First-principles data

DFT-LDA predicts that AgHg2InS4(010) in #8 (t_film = 10.3 Å) has an ionization energy of 5.85 eV.
r2SCAN+D3(BJ) predicts that a freestanding sheet of copper(II) sulfate in #11 (3-layer-thick film) (remark: not the ground state) has an ionization energy of 7.72 eV.
TM predicts that a freestanding sheet of Hf3Se4Te2 in #12 (2-layer-thick film) has an ionization energy of 4.97 eV.
r2SCAN+D3(BJ)-ATM gives In2GaP2As(010) in #8 (t_film = 4.1 Å) an ionization energy of 5.53 eV.
r2SCAN meta-GGA predicts that the (010) surface of Pb4SnSe2Te3 in Imm2 (6.3 Å film) has an ionization energy of 4.41 eV.
r2SCAN meta-GGA predicts that Sr2CuOsO6(100) in #87 (t_film = 8.0 Å) has an ionization energy of 4.64 eV.
HSE06 hybrid DFT gives BaYCuSe3(010) in #11 (t_film = 4.1 Å) an ionization energy of 5.54 eV.
HISS gives a sheet of CoO8Cl2 in R-3 (2 layers) an ionization energy of 10.36 eV.
DFT-LDA predicts that a sheet of InNbO3 in R-3 (2 layers) has an ionization energy of 4.33 eV.
DFT-LDA gives the (100) surface of CdHg2ZnS4 in I-42m (5.7 Å film) an ionization energy of 6.14 eV.
optPBE-vdW gives the (100) surface of Ag3AsS4 in I-42m (8.4 Å film) an ionization energy of 6.00 eV.
SCAN+rVV10 gives Rb3TaSe2Po2(110) in #42 (t_film = 21.2 Å) an ionization energy of 4.99 eV.